{"formula": "ZrMoS4", "sg": "P-6m2", "xc": "r2SCAN+rVV10", "lowest optical phonon at the zone centre (negative if imaginary) [cm⁻¹]": 25.27}
{"formula": "gallium nitride (GaN)", "case": "at 9 GPa", "xc": "GW (G₀W₀@PBE)", "theoretical band gap [eV]": 3.23, "measured": "GaN (hexagonal, P63mc) at ambient pressure: band gap 3.4 eV"}
{"formula": "Al₂CoCu", "sg": "#123", "xc": "GGA-PBEsol", "theoretical band gap [eV]": 0.00}
{"formula": "ordered Sn₀.₅Ge₀.₅O₂", "sg": "#14", "case": "-1% biaxial strain in the (001) plane", "xc": "vdW-DF2", "volume [Å³ per atom]": 12.0}